1. GaN, B-for-Ga substitution neighboring the Be interstitial, charge 0, C1 but nearly Cs symmetry, local vibrational mode: the 12th highest of 13, in a phonon gap: r²SCAN (remark: its lab check passed, but had no case like this) ¹¹B→¹⁰B isotope shift of the harmonic frequency for the defect's B atom 0.9 1/cm, harmonic ¹⁴N → ¹⁵N isotope shift for an N atom 1.43 Å from the defect B atom -4.7 1/cm
2. HfZrO$_{4}$ (space group Pc, monoclinic), C-for-O substitution neighboring a Sc-for-Hf substitution, polar orthorhombic phase, Hf and Zr in alternate (001) planes, charge +2, at a 3-fold site of O, C1 symmetry, local vibrational mode: the highest of 2, mainly a stretch of O-C: r²SCAN (remark: its lab check passed, but had no case like this) harmonic isotope shift ν(¹³C) − ν(¹²C) for substitution of the defect C atom -28.5 1/cm, change in harmonic vibrational frequency on ¹⁸O labelling of one ¹⁶O lying 1.36 Å from the C of the defect -19.9 1/cm
3. MgO, Ti-for-Mg substitution neighboring the H interstitial, charge -1, C3v symmetry, local vibrational mode: the highest of 2: r²SCAN deuterium isotopic shift Δν in the harmonic approximation (D substituted for the defect H) -565.2 1/cm, harmonic H/D frequency ratio with the defect's H replaced by D 1.400
4. Ge, substitutional Al dopant neighboring the Li interstitial, at the measured lattice, charge 0, C3v symmetry, local vibrational mode: the 3rd highest of 4, 2-fold degenerate: r²SCAN harmonic isotope shift for ⁷Li → ⁶Li substitution at the defect Li site 0.8 1/cm
5. HfO2 (space group Pca21), C on O's site next to Si on Hf's site, charge -2, at a 4-fold site of O, C1 symmetry, local vibrational mode: the highest of 2, mainly a stretch of Si-C: r²SCAN (remark: its lab check passed, but had no case like this) ²⁸Si→³⁰Si isotope shift of the harmonic frequency for the defect's Si atom -3.1 1/cm, harmonic isotope shift ν(¹³C) − ν(¹²C) for substitution of the defect C atom -23.5 1/cm
6. GaP, N-for-P substitution neighboring an O-for-P substitution, charge -1, C1 symmetry, local vibrational mode: the 3rd highest of 5: r²SCAN (remark: the cell may be too small) ν$_{harm}$(¹⁵N) − ν$_{harm}$(¹⁴N) for isotopic substitution of the defect N -14.9 1/cm
7. 3C-SiC (space group F-43m), C on Si's site next to C on Si's site, 3C polytype, charge +1, Cs symmetry, local vibrational mode: the 3rd highest of 5, mostly of atoms other than the defect's C and C, in a phonon gap: r²SCAN (remark: its lab check passed, but had no case like this) harmonic isotopic shift Δν of the doubly labelled ¹³C₂ defect relative to the ¹²C₂ defect -1.1 1/cm